Simulation summary

1. RuCa$_3$O$_6$(1 1 $\bar{3}$) slab in P2$_1$/c: r2SCAN work function φ 5.27 eV
2. ScNi4As2 in P42/mnm, (210) surface, no spin: r2SCAN work function φ 3.99 eV
3. PtSc$_3$Ge$_3$(1 1 3) slab in C2/m: r2SCAN work function φ 4.24 eV
4. ZnPdGd(1 1 2) slab in Pnma: r2SCAN work function φ 3.60 eV